DFT results

When a monoclinic yttrium niobate(010) slab [P2/c, #13] (16.2 Å thin film) is calculated with HSE06, the mean distance to the nearest neighbour is 1.934 Å, the distance between the film's outermost nuclei is 15.56 Å and the shortest distance between two atoms is 1.820 Å. When a rhombohedral Mg$_2$Pd$_4$AuBi(11$\bar{2}$0) slab [R$\bar{3}$m, #166] (9.1 Å thin film) is calculated with r2SCAN, the mean distance to the nearest neighbour is 2.699 Å, the distance between the film's outermost nuclei is 7.668 Å and the shortest distance between two atoms is 2.650 Å. We ran r2SCAN on a tetragonal PtAuCuIn(100) slab [I$\bar{4}$m2, #119] (4.0 Å thin film) and found that its mean distance to the nearest neighbour is 2.604 Å, its distance between the film's outermost nuclei is 2.907 Å and its shortest distance between two atoms is 2.532 Å. When the (010) surface of RuSb [Pnma] (5.7 Å film) is calculated with PBEsol, the mean distance to the nearest neighbour is 2.594 Å, the distance between the film's outermost nuclei is 3.721 Å and the shortest distance between two atoms is 2.578 Å. When a monoclinic InGa$_4$Al(100) slab [C2/m, #12] (10.2 Å thin film) is calculated with PBEsol, the mean distance to the nearest neighbour is 2.723 Å, the distance between the film's outermost nuclei is 8.828 Å and the shortest distance between two atoms is 2.562 Å. When a cubic CaPtP(110) slab [P2$_1$3, #198] (8.7 Å thin film) is calculated with r2SCAN, the mean distance to the nearest neighbour is 2.490 Å, the distance between the film's outermost nuclei is 7.874 Å and the shortest distance between two atoms is 2.267 Å. We ran HSE06 on a monoclinic UPb$_2$TeO$_8$(001) slab [P2$_1$/c, #14] (4.0 Å thin film) and found that its mean distance to the nearest neighbour is 1.946 Å, its distance between the film's outermost nuclei is 3.508 Å and its shortest distance between two atoms is 1.779 Å. We ran PBEsol on a (0001)-oriented film of tricopper silicide (~8 Å thick, outermost Cu replaced by Au) and found that its mean distance to the nearest neighbour is 2.550 Å, its height between the outermost atoms is 7.195 Å and its distance from a replaced site to the nearest atom of the rest of the film is 2.599 Å.